{"compound": "zircon (ZrSiO₄)", "system": "Feᵢ defect, lowest-energy structure on the migration pathway", "method": "HSE06", "remark": "the supercell may bias an open shell's anisotropy; not checked against measurements", "P_min (q = +3, EF at VBM), lowest principal value of the elastic dipole tensor Pij (P > 0 for expansion) [eV]": 13.1, "second-largest principal value of the elastic dipole tensor Pij at q = +3 with the Fermi level at the valence band edge (positive sign for expansion) [eV]": 13.4, "largest principal elastic dipole component, q = +3, Fermi level referenced to and set at the VBM (positive sign for lattice dilation) [eV]": 23.3}
{"compound": "wurtzite aluminum nitride", "system": "Hᵢ–Ge_Al center, charge -1, spin 1/2, about Cs symmetry, nucleus: Al with 4 N at 1.84 to 1.91 Å, 3.3 Å from the atom with the most spin, mean of 2 alike", "method": "HSE06", "remark": "this charge is never the stable one; rough, as it's sensitive to the k-mesh; the isotropic part lacks core polarization", "isotropic hyperfine parameter a for ²⁷Al [MHz]": -6.01, "b(²⁷Al) = (A∥ − A_iso)/2 [MHz]": -0.40}
{"compound": "CO on clean RuO₂(110)", "system": "non-dissociative adsorption, θ = 0.85 nm⁻²", "method": "vdW-DF2", "remark": "the same calculation in r2SCAN+rVV10 missed its lab check", "ΔE_ads (negative means binding) [eV]": -1.30}
{"compound": "unsaturated bond on a Ga atom bonded to three N atoms, close to the interface of Al₂O₃ on Al₀.₂₅Ga₀.₇₅N(0001)", "system": "0.9 Å into the Al0.25Ga0.75N from interface 1, the Ga face, (0001), of Al0.25Ga0.75N against Al2O3, total charge 0, reaction: Ga• + HF → Ga-F + H", "method": "HISS", "remark": "one path at one site in one model; not checked against measurements", "ΔE of reaction, isolated reactants to isolated products [eV]": 0.27}
{"compound": "SiO₂(101) (α-cristobalite, 4.9 single silanols/nm²)", "system": "reaction O-AlMeCl* + H → O-AlMe* + HCl (ligand's removal by a hydrogen atom; following O-H* + AlMe2Cl → O-AlMeCl* + CH4; the grafted Al is bonded to one O and one OH of the surface), cell area 1.63 nm²", "method": "transition-state theory on RPBE//r²SCAN+rVV10", "remark": "not checked against measurements", "log_10 r for barrier crossing from the gas phase (r in s⁻¹ per unoccupied site, p = 1 Torr, T = 100 °C)": -7.3, "log_10 r for barrier crossing from the gas phase (r in s⁻¹ per unoccupied site, p = 1 Torr, T = 200 °C)": -4.6, "log_10 r for barrier crossing from the gas phase (r in s⁻¹ per unoccupied site, p = 1 Torr, T = 300 °C)": -2.9, "log_10 r for barrier crossing from the gas phase (r in s⁻¹ per unoccupied site, p = 1 Torr, T = 400 °C)": -1.6}
{"compound": "the aqueous conversion of [CoBr2(H2O)4] (octahedral, quartet) to [CoBr2(H2O)2] (tetrahedral, quartet)", "system": "balanced by liquid water", "method": "r²SCAN-D4/SMD//B3LYP-D4 with no outer waters", "remark": "not checked against measurements", "ΔG⦵ at 25 °C [kJ mol⁻¹]": -2.9}
{"compound": "amorphous In-Ga-Zn oxide (In:Ga:Zn = 1:4:1)", "system": "O atom (bonded to 1 In and 2 Ga; 3.83 Å from the defect) at an O vacancy (charge +2; the missing O was bonded to 1 In and 2 Ga; nearest metals Ga at 2.6 Å, In at 2.6 Å, Ga at 2.8 Å, Ga at 3.0 Å and Ga at 3.2 Å)", "method": "r2SCAN", "remark": "not checked against measurements; a learned potential made the glass; without the cell's charged background, about 0.2 eV higher per unit of positive charge; with the core hole its sign may differ", "initial-state O 1s core-level shift (CLS) from the mean O binding energy in the defect-free film [eV]": 0.29, "O 1s BE shift (initial state only, same atom, defective minus pristine) [eV]": -0.24}
{"compound": "SiH₂Cl₂* → SiHCl₂* + H* on the Ni-terminated (100) surface of δ-Ni₂Si (b < a < c setting) with 5.7 CO/nm² preadsorbed", "system": "supercell area of 1.05 nm²", "method": "harmonic transition-state theory on r²SCAN+rVV10//rev-vdW-DF2", "remark": "the same calculation in rev-vdW-DF2 missed its lab check on clean surfaces' barriers; the layer rearranges into a higher form than its reference, and a lower one may exist; an adsorbed state may be short-lived", "lg(k_fwd/s⁻¹) at 200 °C": 13.0, "lg(k_fwd/s⁻¹) at 300 °C": 13.0, "lg(k_fwd/s⁻¹) at 400 °C": 13.0}
{"compound": "amorphous ternary oxide containing indium and zinc in a mole ratio of 5 to 1", "system": "O atom (bonded to 2 In and 2 Zn; 3.92 Å from the defect) at an O vacancy (charge +2; the missing O was bonded to 4 In; nearest metals In at 1.8 Å, In at 2.4 Å, In at 2.9 Å, In at 3.0 Å and Zn at 3.2 Å)", "method": "r2SCAN", "remark": "not checked against measurements; a learned potential made the glass; without the cell's charged background, about 0.2 eV higher per unit of positive charge; with the core hole its sign may differ", "initial-state O 1s core-level shift (CLS) from the mean O binding energy in the defect-free film [eV]": -0.51, "O 1s BE shift (initial state only, same atom, defective minus pristine) [eV]": -0.39}
{"compound": "glassy GeS₂", "system": "reaction S-S + H2O → S-OH + H-S of one molecule with one S-S bond, at one 2.05 Å bond picked for a low product, with the attacked S bonded to 2 S, and the leaving S to 1 S and 1 Ge at an angle of 98° to the bond", "method": "r²SCAN+rVV10", "remark": "barely checked against measurements; a learned potential made the glass; probably about 0.2 eV too low, to judge by coupled cluster on molecules", "transition state energy ETS (referenced to the free gas and pristine glass) [eV]": 1.83, "E_act with respect to the molecule's most favorable state next to the bond [eV]": 2.25}
{"compound": "clean NiSi(010) surface (indexed in Pnma with b as the shortest axis)", "system": "surface Ni atom (bonded to 4 Si, and to I and Ti of the adsorbate; 0.2 Å above the adsorbate-free surface's top heavy atom) beside reacted TiI4 (split into I2Ti (on Ni and Si), I (on Si) and I (on Ni)), at a coverage of 0.89/nm²", "method": "PBEsol ΔSCF on r²SCAN+rVV10 geometries", "remark": "its lab check passed, but had no case like this; the thin slab distorts; the surface is metastable, as it has a lower form; other products may be lower", "Ni 2p3/2 chemical shift referenced to the substrate's own Ni 2p3/2 line [eV]": -0.69}
{"compound": "a free-standing (111) film of 5 cation layers cut from cubic (fluorite, Fm-3m) CeO2", "system": "at -2% biaxial strain, bare", "method": "r²SCAN+rVV10", "remark": "not checked against measurements; the k-mesh can miss a band edge", "average ionization potential of the two surfaces [eV]": 6.83, "electron affinity averaged over both surfaces [eV]": 4.60, "computed E_gap (counting any surface states) [eV]": 2.23}
{"compound": "HfO₂:N,F in the polar Pca21 orthorhombic phase, 3.12% N and 3.12% F anion-site substitution", "system": "polarization flipped uniformly in a stress-free Hf₃₂O₆₀N₂F₂ cell, polar layers and nonpolar spacers trading roles", "method": "r²SCAN+rVV10", "remark": "not checked against measurements", "energy difference between the reversed and initial states at fixed dopant positions [meV per formula unit]": 52.6, "spontaneous polarisation along c, taken as half the switched charge [μC/cm²]": 50.7}
{"compound": "gaseous GeF3(NH2)", "system": "name: aminotrifluorogermane", "method": "G0W0@ωB97X-D3(BJ)//ωB97X-D3(BJ)", "remark": "not checked against measurements", "binding energy of occupied level 7, counted from the highest, with levels of like energy grouped [eV]": 20.3, "binding energy of occupied level 8, counted from the highest, with levels of like energy grouped [eV]": 28.4, "binding energy of occupied level 9, counted from the highest, with levels of like energy grouped [eV]": 36.9, "binding energy of occupied level 10, counted from the highest, with levels of like energy grouped [eV]": 37.7}
{"compound": "HfO₂ (polar orthorhombic, No. 29) doped with Sc and V on 6.25% and 6.25% of the cation sites respectively", "system": "cell relaxed to zero stress, single Hf₂₈Sc₂V₂O₆₄ SQS, all units switched together via the tetragonal structure", "method": "r²SCAN+rVV10", "remark": "not checked against measurements; the tetragonal structure is distorted", "ferroelectric switching barrier [meV per formula unit]": 32.9, "energy difference between the reversed and initial states at fixed dopant positions [meV per formula unit]": -1.0, "spontaneous polarisation along c, taken as half the switched charge [μC/cm²]": 44.9}
{"compound": "dysprosium(III) oxide (Dy₂O₃)", "space_group": "Ia-3", "system": "Ba_Dy defect, Wyckoff 8a site, 6-fold coordinated by O, mean neighbour distance 2.28 Å", "method": "DD-RSH-CAM", "remark": "the host's gap may be too wide; this method missed its lab check; 4f levels left out", "E(+1/-1) - E_VBM [eV]": 1.83, "E_CBM - E(+1/-1) [eV]": 4.89}
{"compound": "reaction Ti(N(CH3)2)3(Cp)* → Ti(CH3NCH2)(N(CH3)2)2(Cp)* + H* on Si-terminated C54-TiSi2(111) precovered with 8.8 Cl per nm²", "system": "supercell area of 1.82 nm²", "method": "optB88-vdW//rev-vdW-DF2", "remark": "the same calculation in rev-vdW-DF2 missed its lab check on clean surfaces' barriers; the surface itself rearranges; the layer rearranges into a lower form than its reference; an adsorbed state may be short-lived; counts from the reactant's rearranged layer; may include a further rebuilding of the surface; only an estimate, as no saddle converged", "transition-state energy relative to the adsorbed reactant [eV]": 0.36}
{"compound": "4H-silicon carbide", "space_group": "P6₃mc", "system": "S_C–Ge_Si center, at h-C and h-Si lattice sites, total magnetization 1 μB for q = +1 and 0 μB for q = 0", "method": "HISS", "remark": "the pair isn't bound at some charges; such barriers missed their lab check, and real ones can be far lower", "Marcus barrier for electron capture in charge state +1 [eV]": 0.00}
{"compound": "amorphous indium gallium zinc oxide with an atomic ratio of In:Ga:Zn = 10:1:1", "system": "O atom (bonded to 4 In; 3.34 Å from the defect) at an O vacancy holding one H (charge +1; as H on metal; the missing O was bonded to 3 In and 1 Ga; nearest metals Ga at 1.9 Å, In at 2.3 Å, In at 2.5 Å, In at 2.8 Å and In at 3.5 Å)", "method": "r2SCAN", "remark": "not checked against measurements; a learned potential made the glass; without the cell's charged background, about 0.2 eV higher per unit of positive charge; with the core hole its sign may differ", "initial-state O 1s core-level shift (CLS) from the mean O binding energy in the defect-free film [eV]": 0.45, "O 1s BE shift (initial state only, same atom, defective minus pristine) [eV]": 0.14}
{"compound": "TaSi2", "space_group": "P6222", "system": "Os migration by the vacancy mechanism, on Ta's site, paired with a vacancy of Ta", "method": "r2SCAN", "remark": "not checked against measurements; an upper bound; activation energies built on it missed their lab check", "migration barrier in all three dimensions [eV]": 6.06, "highest transition-state energy among the impurity hops, referenced to the ground-state impurity–vacancy complex [eV]": 4.85}
{"compound": "an intermediate of the gas-phase ligand exchange InF3 + SiH2I2 → InF2I + SiH2FI", "system": "singlet, with both the old and the new bonds, off the path", "method": "PBE0-D3(BJ)//ωB97X-D3(BJ)", "remark": "not checked against measurements", "ΔH_298 with respect to the isolated reactants [kJ mol⁻¹]": -73.1}
{"compound": "hafnium (Hf)", "space_group": "P6₃/mmc", "system": "hydrogen interstitial at the I2 intrinsic stacking fault on the (0001) plane", "method": "r2SCAN", "remark": "not checked against measurements", "segregation energy for the most stable site in the planar fault, with negative values meaning binding [eV]": -0.344}
{"compound": "a single Hf adatom on W(100)", "method": "transition-state theory on r²SCAN+rVV10", "remark": "this method missed its lab check on barriers; the slab's magnetism may be an artefact; the prefactor is assumed, and may be tenfold off", "adatom-surface atom exchange rate per path at 25 °C [s⁻¹]": 1.1e-22, "adatom-surface atom exchange rate per path at 100 °C [s⁻¹]": 8.4e-16, "adatom-surface atom exchange rate per path at 250 °C [s⁻¹]": 6.1e-08, "adatom-surface atom exchange rate per path at 400 °C [s⁻¹]": 0.0014}
{"compound": "Cu substituting for Si at the Σ9 (221)[1-10] symmetric tilt grain boundary in fluorite CoSi2", "system": "one solute atom per 1.27 nm²", "method": "r2SCAN", "remark": "not checked against measurements", "change in ideal work of separation per segregant atom, Rice-Wang thermodynamic model, segregant remaining at its as-fractured site (negative if embrittling) [eV]": 0.18, "work of separation with solute minus that without, per area (solute not moved to another surface site after cleavage) [J m-2]": 0.02, "FS segregation energy of the solute from a substitutional site in bulk CoSi₂, solute remaining at the site exposed by cleavage (negative = bound) [eV]": -0.43}
{"compound": "third transition state in the aqueous cleavage of the Si-H bond of Si-H at a corner of a ten-atom cage cut from silicon and capped with H, as on a (111) face (a cluster model of silicon) by water (helped by NH3)", "system": "3 further explicit waters, etchant at 1 mol/L, associative path; at this point: H transfer", "method": "ωB97M-V/SMD//B3LYP-D4", "IAO charge on the central Si atom [e]": 0.59, "q_IAO(leaving H) [e]": -0.40}
{"compound": "amorphous In-Ga-Zn oxide (In:Ga:Zn = 2:3:1)", "system": "O atom (neighbours Ga at 1.82 Å (which has 5 O), Ga at 1.86 Å (5 O), In at 2.07 Å (5 O); 3.01 Å from the defect) at an O vacancy (charge 0; the missing O was bonded to 1 In and 2 Ga; nearest metals Ga at 1.6 Å, Ga at 1.6 Å, In at 2.3 Å, Ga at 3.5 Å and Ga at 3.8 Å)", "method": "HSE06 on r²SCAN geometries", "remark": "such values missed their lab check; a learned potential made the glass; the sign means little, as η is near 1", "¹⁷O quadrupole coupling constant (C_Q) [MHz]": 4.84, "asymmetry parameter of the nuclear quadrupole interaction": 0.86}
{"compound": "gaseous Ru(CO)3(thf)", "system": "name: tricarbonyl(tetrahydrofuran)ruthenium", "method": "G0W0@ωB97X-D3(BJ)//ωB97X-D3(BJ)", "remark": "not checked against measurements", "binding energy of occupied level 25, counted from the highest, with levels of like energy grouped [eV]": 26.0, "binding energy of occupied level 26, counted from the highest, with levels of like energy grouped [eV]": 33.0, "binding energy of occupied level 27, counted from the highest, with levels of like energy grouped [eV]": 33.6}
{"compound": "amorphous ternary oxide containing indium and gallium in a mole ratio of 1 to 2", "system": "H atom (of a hydroxyl; nearest O at 0.984 and 1.84 Å; its O has In at 2.22 Å (which has 6 O), In at 2.24 Å (7 O), In at 2.35 Å (6 O)) at interstitial H (charge +1; as a hydroxyl; nearest metals Ga at 2.4 Å, In at 2.6 Å, In at 2.7 Å, In at 2.9 Å and Ga at 3.1 Å)", "method": "HSE06 on r²SCAN geometries", "remark": "such values missed their lab check, which had only other elements; a learned potential made the glass", "²H C_Q [MHz]": 0.234, "asymmetry parameter of the nuclear quadrupole interaction": 0.05}
{"compound": "bare InAs(110)", "system": "band of the C-H stretch of CH3 bonded to N (the lower in wavenumber of 2 such; one mode per cell) at the reacting site after the step SiMe3(NMe2) → SiMe3* + NMe2*, 1.6 nm² cell", "method": "PBEsol", "remark": "not checked against measurements; the product may have lower forms; rough, from few k-points", "infrared intensity per cell, sum of the two in-plane polarizations [km/mol]": 260}
{"compound": "substitutional B on the Ni site in amorphous Ni₅₅W₄₅", "system": "averaged over sites", "method": "PBEsol on r²SCAN geometries", "remark": "not checked against measurements; a learned potential made the glass", "substitutional defect formation energy (bulk B and bulk Ni reservoirs) [eV]": 0.01}
{"compound": "Si-doped m-Hf₀.₇₅Zr₀.₂₅O₂ (P21/c), 3.12 cat% Si", "system": "fully relaxed Hf₂₃Zr₈SiO₆₄ supercell, one special quasi-random structure", "method": "r²SCAN+rVV10", "Si effective coordination number": 4.9, "average bond length of Si [Å]": 1.790, "Hf effective coordination number": 6.6, "average bond length of Hf [Å]": 2.121, "Zr effective coordination number": 6.7, "average bond length of Zr [Å]": 2.132}
{"compound": "elementary reaction CHNH₂* → NH₂* + CH* on the Sc–Si termination of ScSi(010) (indices for a cell with c < a < b)", "method": "rev-vdW-DF2", "remark": "not checked against measurements", "surface reaction energy ΔE, each adsorbate in its own cell [eV]": -1.44}